Computed values

Q: What does SCAN+rVV10 give for a freestanding sheet of rhombohedral V3CrSe8 (R-3m) (1 layer)?
A: The workfunction is 5.6 eV.